compound	symmetry	case	method	density of states within about 0.4 eV of the Fermi energy [states/eV per atom]
MgPtRh<sub>2</sub>	P4/mmm	Pd<sub>Rh</sub> center, 1/16 substitution	HSE06	0.481
HfTe<sub>4</sub>Ti	P2/m	-	TASK	0.316
GeInPd<sub>4</sub>Pt	P4/mmm	In<sub>Pd</sub><sup>0</sup> center, 28-site supercell	r2SCAN+rVV10	0.204
InNZr<sub>2</sub> MAX phase	-	S<sub>N</sub> center, 1/8 substitution	r2SCAN	0.400
AgF<sub>6</sub>Pt	R-3	-	LDA	0.640
D024 Pt<sub>3</sub>Ti	-	-	LDA (VWN)	0.584
Al<sub>7</sub>CuNiPt<sub>3</sub>	Amm2	Ni<sub>Pt</sub><sup>0</sup> center (next to 7 Al and 1 Ni), 24-site supercell	mBEEF	0.375
Cu<sub>2</sub>GeTe<sub>3</sub>	Cm	Pd<sub>Cu</sub> center, 1/10 substitution	HSE06	0.187